Computed values

crystal & space group & system & theory & result \\
\hline
CoTiTe$_4$ & P2/m & - & rVV10 & density 6.515 g/cm3; average nearest-neighbor distance 2.661 angstrom; a-axis lattice constant 6.337 angstrom; b-axis lattice constant 3.821 angstrom; c-axis length 6.497 angstrom; β (conventional cell) 90.40 ° \\
AlAsO$_4$ & I$\bar{4}$ & +0.8% equibiaxial strain in (001) & PBE & strain energy 0.221 meV/atom; average in-plane stress (tensile positive) 0.273 GPa \\